DFT results

PBEsol gives Pt_Pd in YPdGe2 (#12) (on 1 of 8 sublattice sites) (remark: doubtful: the cells may differ in a second way, such as a distortion that only some of them made, so their differences needn't come from the stated change) a substitution energy E_sub of -0.42 eV.
HSE06 gives Pd_Ag in Ti2Ag (#139) (on 1 of 9 sublattice sites) a substitution energy E_sub of -1.32 eV.
PET-OMat-S (machine-learned potential) predicts that Ni_V (site 2 of 2) in V4AuC2S (#187) (on 1 of 16 sublattice sites) has a substitution energy E_sub of 1.59 eV.
r2SCAN gives Ta_Zr in ZrPt5Sb (#123) (on 1 of 4 sublattice sites) a substitution energy E_sub of 1.69 eV.
PBEsol predicts that Ti_Mo (next to 12 Fe and 4 Mo) in ScMo3Fe8 (#156) (on 1 of 9 sublattice sites) (remark: doubtful) has a substitution energy E_sub of -0.78 eV.
MACE-MPA-0 (machine-learned potential) gives Mg_Fe (next to 8 Fe) in D03 Fe3Ga (on 1 of 24 sublattice sites) a substitution energy E_sub of 0.87 eV.
optB86b-vdW predicts that Fe substituting for Cu in Mg6Pd2Cu (P-3m1) (1 in 4) (remark: doubtful: it includes the strain energy of another functional's geometry) has a substitution energy E_sub of 1.37 eV.
r2SCAN predicts that Zn_Si in MoNi2Si2 (#127) (on 1 of 12 sublattice sites) has a substitution energy E_sub of 0.99 eV.
AM05 gives Pt substituting for Rh in ScRh2Si2 (I4/mmm) (1 in 10) (remark: doubtful: it includes the strain energy of another functional's geometry) a substitution energy E_sub of 0.14 eV.
r²SCAN+SOC predicts that Pb_Al (11-fold site) in delta-Pd2Al3 (on 1 of 27 sublattice sites) (remark: doubtful: it includes the strain energy of another functional's geometry) has a substitution energy E_sub of 1.74 eV.
r2SCAN predicts that Se_Te (3-fold site) in BiTeO4 (#1) (on 1 of 8 sublattice sites) has a substitution energy E_sub of 1.14 eV.
PBEsol predicts that P_Sb (site 1 of 3) in ordered In0.875Al0.125As0.625Sb0.375 (#6) (on 1 of 6 sublattice sites) has a substitution energy E_sub of -0.17 eV.